DFT results

second intermediate in the aqueous cleavage of the Si-N bond of Si(NH2)2(OH)-N(SiH3)2 (a cluster model of silicon nitride) by two HF, 3 further explicit waters, etchant at 1 mol/L, its parts already together, associative path; at this point: adduct; ωB97M-V/SMD//B3LYP-D4; Si-N Wiberg bond order (bond to the leaving group) 0.69; intrinsic atomic orbital charge on the central Si 1.85 e; intrinsic atomic orbital charge on the leaving N -1.35 e; Si-F Wiberg bond order (new bond) 0.59
intermediate IM2 in the Si-N bond-breaking reaction of HF2⁻(aq) with the SiCN model cluster SiF3-N(CH3)2, 3 further explicit waters, etchant at 1 mol/L, associative path; at this point: adduct; ωB97M-V/SMD//B3LYP-D4; Si-N Wiberg bond order (bond to the leaving group) 0.47; intrinsic atomic orbital charge on the central Si 2.06 e; intrinsic atomic orbital charge on the leaving N -0.50 e
fourth intermediate in the aqueous cleavage of the Si-N bond of Si(NH2)2(OH)-N(SiH3)2 (a cluster model of silicon nitride) by H2F3⁻, 3 further explicit waters, etchant at 1 mol/L, associative path; at this point: adduct; ωB97M-V/SMD//B3LYP-D4; Si-N Wiberg bond order (bond to the leaving group) 0.43; intrinsic atomic orbital charge on the central Si 1.84 e; intrinsic atomic orbital charge on the leaving N -1.13 e
INT3 of H2PO4⁻ attack on the Si-N bond of the Si₃N₄ cluster model Si(NHSiH3)2(NH2)-NH2 in aqueous solution, 3 further explicit waters, etchant at 1 mol/L, associative path; at this point: adduct; ωB97M-V/SMD//B3LYP-D4; Si-N Wiberg bond order (bond to the leaving group) 0.45; intrinsic atomic orbital charge on the central Si 1.73 e; intrinsic atomic orbital charge on the leaving N -0.77 e; Si-O Wiberg bond order (new bond) 0.67
the second intermediate in the aqueous cleavage of the Si-N bond of Si(NH2)(OH)2-NH2 (a cluster model of silicon nitride) by HF with HCl, 3 further explicit waters, etchant at 1 mol/L, its parts already together, associative path; at this point: adduct; ωB97M-V/SMD//B3LYP-D4; Si-N Wiberg bond order (bond to the leaving group) 0.45; intrinsic atomic orbital charge on the central Si 1.86 e; intrinsic atomic orbital charge on the leaving N -0.78 e; Si-F Wiberg bond order (new bond) 0.52
intermediate 1 for NH3-assisted Si-N hydrolysis of Si(NH2)F2-N(SiH3)2 (Si3N4 cluster model) in water, 3 further explicit waters, etchant at 1 mol/L, associative path; at this point: adduct; ωB97M-V/SMD//B3LYP-D4; Si-N Wiberg bond order (bond to the leaving group) 0.72; intrinsic atomic orbital charge on the central Si 1.87 e; intrinsic atomic orbital charge on the leaving N -1.33 e; Si-O Wiberg bond order (new bond) 0.40
the third intermediate in the aqueous cleavage of the Si-N bond of Si(NHSiH3)3-NH2 (a cluster model of silicon nitride) by NH3, 3 further explicit waters, etchant at 1 mol/L, associative path; at this point: adduct; ωB97M-V/SMD//B3LYP-D4; Si-N Wiberg bond order (bond to the leaving group) 0.40; intrinsic atomic orbital charge on the central Si 1.66 e; intrinsic atomic orbital charge on the leaving N -0.74 e; Si-O Wiberg bond order (new bond) 0.52
the second transition state in the aqueous cleavage of the Si-N bond of Si(NH2)3-N(SiH3)2 (a cluster model of silicon nitride) by HF2⁻ with NH4⁺, 3 further explicit waters, etchant at 1 mol/L, its parts already together, associative path; at this point: H transfer; ωB97M-V/SMD//B3LYP-D4; Si-N Wiberg bond order (bond to the leaving group) 0.70; intrinsic atomic orbital charge on the central Si 1.76 e; intrinsic atomic orbital charge on the leaving N -1.33 e
second TS in the cleavage of the Si-N bond of Si(NH2)(OH)2-NHSiH3 by HF2⁻ with NH4⁺ in water (cluster model of Si₃N₄), 3 further explicit waters, etchant at 1 mol/L, its parts already together, associative path; at this point: H transfer; ωB97M-V/SMD//B3LYP-D4; Si-N Wiberg bond order (bond to the leaving group) 0.54; intrinsic atomic orbital charge on the central Si 1.87 e; intrinsic atomic orbital charge on the leaving N -1.04 e
third transition state in the aqueous cleavage of the Si-N bond of Si(NH2)(OH)2-N(SiH3)2 (a cluster model of silicon nitride) by OH⁻ with N(CH3)4⁺, 3 further explicit waters, etchant at 1 mol/L, its parts already together, associative path; at this point: H transfer; ωB97M-V/SMD//B3LYP-D4; Si-N Wiberg bond order (bond to the leaving group) 0.58; intrinsic atomic orbital charge on the central Si 1.78 e; intrinsic atomic orbital charge on the leaving N -1.32 e
TS2 for the aqueous acid hydrolysis of the Si-N bond in the Si(OH)3-NHSiH3 silicon nitride cluster by H3O⁺, 2 further explicit waters, etchant at 1 mol/L, associative path; at this point: Si-N breaks and H transfer; ωB97M-V/SMD//B3LYP-D4; Si-N Wiberg bond order (bond to the leaving group) 0.23; intrinsic atomic orbital charge on the central Si 1.90 e; intrinsic atomic orbital charge on the leaving N -0.97 e
fifth transition state in the aqueous cleavage of the Si-N bond of Si(NH2)3-N(CH3)SiH3 (a cluster model of SiCN) by water, 3 further explicit waters, in pure water, associative path; at this point: Si-N breaks; ωB97M-V/SMD//B3LYP-D4; Si-N Wiberg bond order (bond to the leaving group) 0.15; intrinsic atomic orbital charge on the central Si 1.75 e; intrinsic atomic orbital charge on the leaving N -0.82 e
first transition state in the aqueous cleavage of the Si-N bond of Si(OH)2F-NHSiH3 (a cluster model of silicon nitride) by HO2⁻ (keeping its O-O bond), 3 further explicit waters, etchant at 1 mol/L, associative path; at this point: Si-O forms; ωB97M-V/SMD//B3LYP-D4; Si-N Wiberg bond order (bond to the leaving group) 0.77; intrinsic atomic orbital charge on the central Si 1.90 e; intrinsic atomic orbital charge on the leaving N -1.20 e; Si-O Wiberg bond order (forming bond) 0.19
the fourth transition state in the aqueous cleavage of the Si-N bond of Si(CH3)(NH2)2-NHSiH3 (a cluster model of SiCN) by HF with H3PO4, 3 further explicit waters, etchant at 1 mol/L, its parts already together, associative path; at this point: Si-N breaks; ωB97M-V/SMD//B3LYP-D4; Si-N Wiberg bond order (bond to the leaving group) 0.14; intrinsic atomic orbital charge on the central Si 1.74 e; intrinsic atomic orbital charge on the leaving N -0.99 e
third intermediate in the aqueous cleavage of the Si-N bond of Si(NH2)2(OH)-NHSiH3 (a cluster model of silicon nitride) by water, 1 further explicit water, in pure water, associative path; at this point: adduct; ωB97M-V/SMD//B3LYP-D4; Si-N Wiberg bond order (bond to the leaving group) 0.36; intrinsic atomic orbital charge on the central Si 1.75 e; intrinsic atomic orbital charge on the leaving N -0.93 e
TS2 for the aqueous acid hydrolysis of the Si-N bond in the SiF3-NHSiH3 silicon nitride cluster by H3O⁺, 6 further explicit waters, etchant at 1 mol/L, associative path; at this point: H transfer; ωB97M-V/SMD//B3LYP-D4; Si-N Wiberg bond order (bond to the leaving group) 0.74; intrinsic atomic orbital charge on the central Si 1.97 e; intrinsic atomic orbital charge on the leaving N -1.18 e